First-principles data

## cubic BaZrO3 (space group Pm-3m), -3% biaxial strain in the (110) plane
GLLB-SC results
hole mass (harmonic mean over directions): 1.558 m_e

## AlLiO8W2 (space group P-3m1, #164)
AM05 results
remark: doubtful
hole mass (harmonic mean over directions): 2.165 m_e

## CdHgMgTe3 (space group P3m1, #156)
GGA-PBEsol results
hole mass (harmonic mean over directions): 0.114 m_e

## Se2SnZn (space group P3m1, #156)
rev-vdW-DF2 results
remark: doubtful: the gap is so narrow that the bands may be inverted
hole mass (harmonic mean over directions): 0.130 m_e

## C6H7NO3 (space group P21/m, #11), at 3 GPa
HSE06+D3(BJ) results
remark: doubtful
hole mass (harmonic mean over directions): 1.863 m_e

## AsAu2ScSe4 (space group I-4, #82)
GGA-PBEsol results
hole mass (harmonic mean over directions): 0.602 m_e

## face-centered cubic argon
SCAN results
remark: doubtful
hole mass (harmonic mean over directions): 3.502 m_e

## Mg2SrUO6 (space group R-3)
TASK results
remark: doubtful
hole mass (harmonic mean over directions): 2.977 m_e